{"compound": "CdBe3S4", "space_group": "P21", "method": "r²SCAN+rVV10", "mass density [g cm⁻³]": 3.37, "E_coh [eV per atom]": 4.25}